Q: What does GGA-PBE give for ZrGeO4 (Pmmm)?
A: The formation energy is -2.40 eV atom⁻¹.